Relaxed structures from a DFT study of these cases:
- interstitial C in RhSi (Pnma)
- C on Si's site in RhSi (Pnma)
- the rearranged defect that began as C on Rh's site in RhSi (Pnma)

They can include metastable forms and reference structures, such as a clean host or a free molecule. Learned potentials proposed many of the starting structures, and made any amorphous part.

A periodic cell (CRh96Si95), relaxed in r2SCAN:
192
Lattice="-11.0899 9.2842 0 11.0899 9.2842 0 0 -9.2842 -12.7443" pbc="T T T"
Si 1.753 -6.963 -12.385
Si -3.793 -3.869 -12.381
Si 1.753 -3.87 -12.378
Si -9.375 -0.777 -12.395
Si -3.793 -0.773 -12.381
Si 1.753 -0.772 -12.378
Si 7.314 -0.778 -12.363
Si -3.791 2.321 -12.381
Si 1.753 2.32 -12.385
Si 7.299 2.321 -12.381
Si -3.776 5.42 -12.363
Si 1.715 5.419 -12.395
Rh -0.113 6.963 -11.55
Rh 0.009 -5.415 -11.454
Rh -5.554 -2.321 -11.455
Rh 0.008 -2.321 -11.453
Rh 5.556 -2.321 -11.452
Rh -5.538 0.771 -11.455
Rh 0.009 0.772 -11.454
Rh 5.557 0.775 -11.45
Rh -5.533 3.867 -11.45
Rh 0.004 3.853 -11.469
Rh 5.552 3.871 -11.455
Rh 0.004 10.074 -11.469
Rh -8.314 0.763 -10.855
Rh 2.775 3.879 -10.855
Rh -2.776 6.963 -10.878
Rh 2.73 6.963 -10.872
Rh -2.765 -5.415 -10.848
Rh 2.783 -5.419 -10.848
Rh -2.77 -2.321 -10.849
Rh 2.782 -2.321 -10.846
Rh -2.765 0.773 -10.848
Rh 2.783 0.777 -10.848
Rh 8.328 0.778 -10.844
Rh -2.761 3.864 -10.844
Si -1.021 -3.869 -9.921
Si -6.578 -0.775 -9.928
Si -1.021 -0.774 -9.921
Si 4.528 -0.773 -9.921
Si -6.567 2.317 -9.922
Si -1.022 2.316 -9.918
Si 4.523 2.325 -9.922
Si 10.068 2.326 -9.918
Si -6.562 5.415 -9.921
Si -1.028 5.41 -9.947
Si 4.512 5.417 -9.928
Si -1.028 8.516 -9.947
Si 1.02 -5.417 -9.193
Si -4.534 -2.321 -9.199
Si 1.02 -2.321 -9.193
Si -4.531 0.769 -9.195
Si 1.02 0.775 -9.193
Si 6.563 0.779 -9.188
Si -4.527 3.863 -9.188
Si 1.014 3.869 -9.203
Si 6.559 3.873 -9.195
Si -4.516 6.963 -9.2
Si 0.98 6.963 -9.242
Si 1.014 10.057 -9.203
Rh -2.787 -0.779 -8.264
Rh 2.763 -0.773 -8.267
Rh -8.329 2.315 -8.268
Rh -2.784 2.31 -8.259
Rh 2.761 2.328 -8.268
Rh 8.305 2.332 -8.259
Rh -8.327 5.415 -8.267
Rh -2.784 5.414 -8.273
Rh 2.752 5.426 -8.277
Rh 8.303 5.421 -8.264
Rh -2.784 8.513 -8.273
Rh 2.752 8.5 -8.277
Rh -0.01 -3.868 -7.664
Rh -5.561 -0.779 -7.664
Rh -0.01 -0.774 -7.664
Rh 5.536 -0.775 -7.662
Rh -5.555 2.313 -7.658
Rh -0.012 2.324 -7.664
Rh 5.535 2.329 -7.658
Rh -5.554 5.417 -7.662
Rh -0.016 5.423 -7.684
Rh 5.529 5.421 -7.664
Rh -0.016 8.504 -7.684
Rh -0.012 11.603 -7.664
Si -1.748 -2.321 -6.733
Si -1.75 0.766 -6.728
Si 3.794 0.778 -6.736
Si -7.296 3.864 -6.736
Si -1.755 3.866 -6.739
Si 3.792 3.877 -6.738
Si 9.34 3.876 -6.728
Si -7.297 6.963 -6.734
Si -1.758 6.963 -6.741
Si 3.788 6.963 -6.738
Si 3.792 10.05 -6.738
Si -1.755 10.06 -6.739
Si -3.794 -0.782 -6.007
Si 1.757 -0.772 -6.005
Si -3.787 2.304 -5.992
Si 1.753 2.322 -6.007
Si 7.303 2.339 -5.992
Si -9.333 5.414 -6.005
Si -3.791 5.413 -6.007
Si 1.748 5.419 -6.017
Si 7.296 5.424 -6.007
Si -3.791 8.514 -6.007
Si 1.748 8.507 -6.017
Si 1.753 11.604 -6.007
Rh 0.016 -2.321 -5.093
Rh 0.011 0.767 -5.08
Rh -5.53 3.857 -5.079
Rh 0.012 3.87 -5.089
Rh 5.564 3.879 -5.076
Rh -5.53 6.963 -5.082
Rh 0.012 6.963 -5.09
Rh 5.559 6.963 -5.08
Rh 5.564 10.047 -5.076
Rh -5.53 10.069 -5.079
Rh 0.012 10.056 -5.089
Rh 0.011 13.16 -5.08
Rh 2.786 0.781 -4.475
Rh -8.304 3.861 -4.475
Rh -2.76 3.864 -4.475
Rh 2.787 3.877 -4.479
Rh -8.303 6.963 -4.476
Rh -2.759 6.963 -4.48
Rh 2.787 6.963 -4.478
Rh 8.336 6.963 -4.459
Rh 2.787 10.049 -4.479
Rh -2.76 10.063 -4.475
Rh -2.754 0.729 -4.439
Rh 8.336 3.913 -4.439
Si -1.016 2.318 -3.553
Si -6.56 5.413 -3.554
Si -1.019 5.416 -3.553
Si -6.56 8.514 -3.554
Si -1.019 8.51 -3.553
Si -1.016 11.608 -3.553
Si -1.011 -0.791 -3.533
Si 4.534 2.331 -3.546
Si 4.531 5.418 -3.542
Si 4.531 8.509 -3.542
Si 4.534 11.595 -3.546
Si -1.011 14.717 -3.533
Si 1.021 0.767 -2.812
Si -4.523 3.865 -2.817
Si 1.021 3.869 -2.826
Si 6.586 3.897 -2.793
Si -10.074 6.963 -2.815
Si -4.525 6.963 -2.824
Si 1.021 6.963 -2.825
Si 6.568 6.963 -2.821
Si 6.586 10.03 -2.793
Si -4.523 10.062 -2.817
Si 1.021 10.057 -2.826
Si 1.021 13.16 -2.812
Rh -2.781 2.313 -1.894
Rh 2.763 2.326 -1.898
Rh -2.782 5.423 -1.896
Rh 2.767 5.417 -1.893
Rh -8.319 8.507 -1.899
Rh -2.782 8.503 -1.896
Rh 2.767 8.509 -1.893
Rh -2.781 11.613 -1.894
Rh 2.763 11.6 -1.898
Rh 2.771 14.703 -1.899
Rh 8.363 8.39 -1.778
Rh -2.727 14.82 -1.778
Rh -0.006 -0.752 -1.322
Rh -0.013 2.329 -1.295
Rh -5.553 5.417 -1.29
Rh -0.009 5.417 -1.293
Rh 5.549 5.43 -1.28
Rh -5.553 8.51 -1.29
Rh -0.009 8.509 -1.293
Rh 5.549 8.496 -1.28
Rh -5.552 11.614 -1.288
Rh -0.013 11.597 -1.295
Rh 5.538 11.597 -1.288
Rh -0.006 14.679 -1.322
Si -1.755 3.869 -0.368
Si 3.796 3.869 -0.362
Si -7.305 6.963 -0.373
Si -1.754 6.963 -0.363
Si 3.787 6.963 -0.358
Si -7.302 10.054 -0.368
Si -1.755 10.057 -0.368
Si 3.796 10.058 -0.362
Si 9.336 10.052 -0.367
Si -1.754 13.159 -0.367
Si 3.788 13.156 -0.368
C -2.019 16.247 -0.29

A periodic cell (CRh95Si96), relaxed in r2SCAN:
192
Lattice="-11.0899 9.2842 0 11.0899 9.2842 0 0 -9.2842 -12.7443" pbc="T T T"
Si 1.751 -6.987 -12.384
Si -3.777 -3.871 -12.376
Si 1.749 -3.875 -12.381
Si -9.338 -0.794 -12.392
Si -3.782 -0.763 -12.379
Si 1.758 -0.764 -12.389
Si 7.292 -0.797 -12.395
Si -3.795 2.332 -12.392
Si 1.752 2.339 -12.391
Si 7.307 2.299 -12.403
Si -3.815 5.409 -12.383
Si 1.749 5.415 -12.36
Rh 0.009 -5.445 -11.469
Rh 0.012 -2.299 -11.463
Rh 5.546 -2.322 -11.463
Rh 0.014 0.797 -11.456
Rh 5.553 0.777 -11.461
Rh 5.56 3.859 -11.456
Rh 0.014 10.025 -11.465
Rh -5.524 -2.318 -11.44
Rh -5.533 0.766 -11.447
Rh -5.546 3.844 -11.449
Rh 0.011 3.842 -11.426
Rh 0.013 6.982 -11.429
Rh -2.761 -5.453 -10.876
Rh 2.774 -5.434 -10.854
Rh 2.779 -2.319 -10.859
Rh 8.329 0.744 -10.872
Rh -8.303 0.754 -10.851
Rh -2.762 0.8 -10.855
Rh 2.779 0.783 -10.855
Rh -2.766 6.954 -10.855
Rh -2.757 -2.313 -10.849
Rh -2.766 3.872 -10.849
Rh 2.786 3.866 -10.839
Rh 2.791 6.967 -10.838
Si -1.011 -3.879 -9.956
Si -6.554 -0.779 -9.902
Si -1.025 -0.764 -9.931
Si 4.514 -0.772 -9.933
Si -6.571 2.309 -9.915
Si -1.029 2.32 -9.904
Si 4.517 2.315 -9.926
Si 10.067 2.299 -9.94
Si -6.574 5.408 -9.934
Si -1.015 5.413 -9.918
Si 4.524 5.412 -9.927
Si -1.028 8.506 -9.91
Si 1.006 -5.422 -9.201
Si -4.514 -2.327 -9.17
Si 1.011 -2.325 -9.207
Si -4.528 0.771 -9.183
Si 1.017 0.766 -9.19
Si 6.558 0.76 -9.211
Si 6.559 3.841 -9.212
Si -4.534 3.871 -9.198
Si 1.018 3.866 -9.177
Si -4.536 6.96 -9.208
Si 1.023 6.965 -9.183
Si 1.029 10.044 -9.204
Rh 2.75 -0.786 -8.273
Rh -2.781 -0.741 -8.288
Rh -8.334 2.32 -8.264
Rh -2.789 2.339 -8.26
Rh 2.754 2.306 -8.263
Rh 8.301 2.282 -8.285
Rh 8.3 5.35 -8.339
Rh -8.337 5.412 -8.28
Rh -2.786 5.424 -8.269
Rh 2.753 5.417 -8.265
Rh -2.79 8.504 -8.271
Rh 2.765 8.515 -8.258
Rh -0.024 -3.87 -7.675
Rh -0.024 -0.786 -7.662
Rh 5.525 -0.782 -7.671
Rh -5.56 2.328 -7.655
Rh 5.522 2.301 -7.67
Rh -5.561 5.424 -7.67
Rh 5.509 5.385 -7.672
Rh -0.01 8.516 -7.651
Rh -0.015 11.574 -7.682
Rh -5.553 -0.781 -7.629
Rh -0.015 2.311 -7.65
Rh -0.01 5.426 -7.649
Si -1.819 -2.347 -6.795
Si 9.353 3.844 -6.756
Si -1.757 0.78 -6.729
Si 3.778 0.755 -6.733
Si -7.296 3.873 -6.738
Si -1.741 3.884 -6.735
Si 3.772 3.855 -6.732
Si -7.303 6.955 -6.738
Si -1.742 6.965 -6.733
Si 3.799 6.962 -6.728
Si -1.746 10.045 -6.732
Si 3.797 10.066 -6.725
Si 7.283 5.251 -6.102
Si 1.73 -0.805 -6.008
Si -3.747 -0.714 -5.971
Si 1.748 2.3 -5.994
Si 7.284 2.268 -6.027
Si -3.793 2.366 -6.007
Si -9.349 5.416 -6.029
Si -3.792 5.432 -6.016
Si 1.761 5.418 -5.995
Si -3.798 8.5 -6.015
Si 1.763 8.532 -5.992
Si 1.735 11.64 -6.004
C 7.832 6.871 -5.336
Rh -0.024 -2.414 -5.079
Rh 0.009 0.744 -5.088
Rh 5.547 3.841 -5.084
Rh -5.524 3.894 -5.083
Rh 0.019 3.88 -5.076
Rh -5.527 6.962 -5.084
Rh 0.023 6.987 -5.072
Rh -5.541 10.032 -5.084
Rh 0.017 10.097 -5.073
Rh 5.571 10.078 -5.071
Rh 0.045 13.18 -5.117
Rh 5.601 6.936 -5.043
Rh 2.776 0.732 -4.473
Rh -2.744 0.87 -4.47
Rh 2.781 3.846 -4.471
Rh 8.341 3.761 -4.501
Rh -8.289 3.896 -4.477
Rh -2.748 3.909 -4.477
Rh -8.301 6.946 -4.482
Rh -2.749 6.972 -4.476
Rh 2.799 6.972 -4.478
Rh -2.758 10.032 -4.483
Rh 2.791 10.098 -4.473
Si 9.012 6.118 -4.096
Si -1.027 -0.785 -3.576
Si -0.995 2.328 -3.552
Si 4.515 2.294 -3.55
Si 4.534 8.519 -3.566
Si -1.003 11.675 -3.55
Si -6.553 5.423 -3.535
Si -1.002 5.431 -3.543
Si 4.524 5.392 -3.549
Si -6.569 8.492 -3.54
Si -1.003 8.534 -3.543
Si 4.532 11.627 -3.547
Si -10.124 6.864 -2.867
Si 0.974 13.256 -2.872
Si 1.007 0.72 -2.819
Si -4.507 3.872 -2.818
Si 1.018 3.856 -2.807
Si 6.566 3.862 -2.834
Si 6.513 6.943 -2.776
Si -4.511 6.967 -2.818
Si 1.026 6.979 -2.81
Si 6.583 10.037 -2.829
Si -4.518 10.058 -2.824
Si 1.017 10.109 -2.813
Rh 8.305 8.43 -1.958
Rh -2.842 14.745 -1.957
Rh -2.774 2.298 -1.901
Rh 2.755 2.282 -1.896
Rh -2.775 5.428 -1.893
Rh 2.747 5.407 -1.903
Rh -8.34 8.462 -1.897
Rh -2.778 8.538 -1.895
Rh 2.761 8.533 -1.907
Rh -2.781 11.63 -1.901
Rh 2.753 11.655 -1.901
Rh 2.77 14.706 -1.885
Rh -0.021 -0.86 -1.299
Rh -0.009 2.276 -1.298
Rh -5.546 5.419 -1.282
Rh -0.012 5.421 -1.289
Rh 5.491 5.369 -1.264
Rh -5.554 8.507 -1.286
Rh 5.525 8.529 -1.28
Rh -0.007 8.553 -1.291
Rh -5.562 11.592 -1.296
Rh 5.537 11.608 -1.3
Rh -0.017 11.7 -1.3
Rh 0.008 14.696 -1.21
Si 3.77 3.846 -0.368
Si -1.75 3.855 -0.384
Si -1.75 6.979 -0.37
Si 3.778 6.964 -0.381
Si -7.3 10.03 -0.369
Si 9.34 10.012 -0.395
Si -1.747 10.092 -0.37
Si 3.783 10.082 -0.378
Si -1.757 13.2 -0.369
Si 3.799 13.162 -0.356
Si -1.75 16.201 -0.364
Si -7.286 6.954 -0.346

A periodic cell (CRh95Si96), relaxed in r2SCAN:
192
Lattice="-11.0899 9.2842 0 11.0899 9.2842 0 0 -9.2842 -12.7443" pbc="T T T"
Si 1.764 -6.95 -12.384
Si -3.794 -3.862 -12.358
Si 1.755 -3.861 -12.383
Si -9.334 -0.769 -12.379
Si -3.794 -0.78 -12.358
Si 1.755 -0.781 -12.383
Si 7.295 -0.792 -12.407
Si -3.786 2.321 -12.378
Si 1.764 2.308 -12.384
Si 7.304 2.321 -12.378
Si -3.795 5.434 -12.407
Si 1.756 5.411 -12.379
Rh 5.564 -2.321 -11.48
Rh -5.527 0.79 -11.452
Rh 5.563 0.767 -11.467
Rh 0.019 3.849 -11.455
Rh -5.527 3.875 -11.467
Rh 5.563 3.852 -11.452
Rh 0.016 6.963 -11.463
Rh 0.019 10.077 -11.455
Rh 0.012 -5.403 -11.446
Rh -5.533 -2.321 -11.437
Rh 0.008 -2.321 -11.436
Rh 0.012 0.761 -11.446
Rh 2.79 -5.405 -10.855
Rh 2.789 -2.321 -10.85
Rh -8.3 0.787 -10.853
Rh 2.79 0.763 -10.855
Rh 8.332 0.761 -10.865
Rh -2.758 3.881 -10.865
Rh 2.79 3.855 -10.853
Rh -2.755 6.963 -10.866
Rh -2.76 -5.41 -10.824
Rh -2.767 -2.321 -10.804
Rh -2.76 0.767 -10.824
Rh 2.789 6.963 -10.844
Si -1.028 -3.865 -9.89
Si -6.556 -0.765 -9.919
Si -1.028 -0.777 -9.89
Si 4.53 -0.779 -9.933
Si -6.564 2.333 -9.925
Si -1.022 2.317 -9.92
Si 4.526 2.309 -9.925
Si 10.068 2.325 -9.92
Si -6.56 5.421 -9.933
Si -1.013 5.416 -9.937
Si 4.534 5.407 -9.919
Si -1.013 8.511 -9.937
Si 1.023 -5.415 -9.197
Si 1.025 -2.321 -9.183
Si -4.519 0.778 -9.177
Si 1.023 0.773 -9.197
Si 6.57 0.764 -9.206
Si -4.52 3.878 -9.206
Si 1.017 3.86 -9.202
Si 6.571 3.864 -9.177
Si -4.523 6.963 -9.213
Si 1.022 6.963 -9.199
Si 1.017 10.067 -9.202
Si -4.54 -2.321 -9.144
Rh 2.767 -0.775 -8.268
Rh -8.33 2.337 -8.27
Rh -2.786 2.326 -8.265
Rh 2.76 2.305 -8.27
Rh 8.304 2.316 -8.265
Rh -8.323 5.417 -8.268
Rh -2.784 5.423 -8.281
Rh 2.758 5.382 -8.284
Rh -2.784 8.504 -8.281
Rh 2.758 8.545 -8.284
Rh -2.771 -0.793 -8.178
Rh 8.319 5.435 -8.178
Rh 0.009 -3.88 -7.652
Rh 0.009 -0.762 -7.652
Rh 5.533 -0.782 -7.674
Rh -5.56 -0.731 -7.652
Rh -5.56 2.345 -7.666
Rh -0.013 2.327 -7.662
Rh 5.53 2.298 -7.666
Rh -5.557 5.424 -7.674
Rh -0.014 5.414 -7.674
Rh 5.53 5.373 -7.652
Rh -0.014 8.512 -7.674
Rh -0.013 11.599 -7.662
Si 3.711 6.963 -6.792
Si -1.689 -2.321 -6.71
Si -1.752 0.794 -6.71
Si 3.792 0.766 -6.73
Si 9.338 3.848 -6.71
Si -7.298 3.876 -6.73
Si -1.752 3.883 -6.741
Si 3.789 3.857 -6.736
Si -7.303 6.963 -6.729
Si -1.757 6.963 -6.746
Si -1.752 10.043 -6.741
Si 3.789 10.07 -6.736
Si 1.763 -0.769 -5.998
Si 1.752 2.32 -6.011
Si 7.288 2.276 -6.012
Si -3.801 2.366 -6.012
Si -9.327 5.411 -5.998
Si -3.802 5.43 -6.021
Si 1.736 5.409 -6.016
Si -3.802 8.496 -6.021
Si 1.736 8.518 -6.016
Si 1.752 11.607 -6.011
Si -3.774 -0.717 -5.905
Si 7.316 5.36 -5.905
Rh -0.006 -2.321 -5.072
Rh 0.022 0.8 -5.086
Rh 5.556 3.846 -5.09
Rh -5.536 3.892 -5.078
Rh 0.009 3.887 -5.083
Rh -5.541 6.963 -5.076
Rh -0.03 6.963 -5.082
Rh 5.36 6.963 -5.135
Rh -5.536 10.034 -5.078
Rh 0.009 10.039 -5.083
Rh 5.556 10.08 -5.09
Rh 0.022 13.127 -5.086
C 7.44 6.963 -4.95
Rh 2.788 0.777 -4.469
Rh -8.302 3.865 -4.469
Rh -2.763 3.918 -4.473
Rh 2.779 3.86 -4.478
Rh -8.306 6.963 -4.468
Rh -2.78 6.963 -4.474
Rh 2.691 6.963 -4.492
Rh -2.763 10.009 -4.473
Rh 2.779 10.067 -4.478
Rh -2.739 0.911 -4.45
Rh -2.739 13.016 -4.45
Si -1.044 -0.767 -3.603
Si 4.496 5.425 -3.58
Si 4.496 8.502 -3.58
Si -1.044 14.693 -3.603
Si 4.529 2.315 -3.547
Si -1.003 2.353 -3.536
Si -6.567 5.42 -3.534
Si -1.03 5.426 -3.537
Si -6.567 8.506 -3.534
Si -1.03 8.501 -3.537
Si -1.003 11.573 -3.536
Si 4.529 11.612 -3.547
Si 6.842 6.963 -3.084
Si 1.015 0.773 -2.823
Si -4.528 3.865 -2.809
Si 1.022 3.879 -2.82
Si 6.576 3.889 -2.848
Si -10.092 6.963 -2.824
Si -4.531 6.963 -2.807
Si 0.994 6.963 -2.818
Si 1.022 10.047 -2.82
Si 6.576 10.037 -2.848
Si -4.528 10.061 -2.809
Si 1.015 13.153 -2.823
Rh 8.329 8.522 -1.952
Rh -2.761 14.689 -1.952
Rh -2.778 2.322 -1.879
Rh 2.765 2.331 -1.895
Rh -2.789 5.418 -1.874
Rh 2.757 5.422 -1.906
Rh -8.331 8.51 -1.887
Rh -2.789 8.508 -1.874
Rh 2.757 8.505 -1.906
Rh -2.778 11.604 -1.879
Rh 2.765 11.595 -1.895
Rh 2.759 14.7 -1.887
Rh 5.554 5.472 -1.36
Rh 5.554 8.454 -1.36
Rh -0.013 -0.76 -1.29
Rh -0.005 2.331 -1.288
Rh -5.558 5.413 -1.277
Rh -0.015 5.42 -1.28
Rh -5.558 8.514 -1.277
Rh -0.015 8.506 -1.28
Rh -5.55 11.647 -1.296
Rh -0.005 11.595 -1.288
Rh 5.54 11.563 -1.296
Rh -0.013 14.687 -1.29
Si -1.756 3.873 -0.351
Si 3.812 3.898 -0.385
Si -7.296 6.963 -0.356
Si 3.806 6.963 -0.382
Si 3.812 10.028 -0.385
Si -7.293 10.07 -0.368
Si -1.756 10.053 -0.351
Si 9.359 10.071 -0.363
Si -1.731 13.14 -0.363
Si 3.797 13.141 -0.368
Si -1.748 16.247 -0.387
Si -1.76 6.963 -0.339
